Computed values

Al1 In1 Na2 Se4 in I-4 by r²SCAN → bulk modulus B 29 GPa
CrMn3 in Pm-3m by MEAM (force field) → bulk modulus B 147 GPa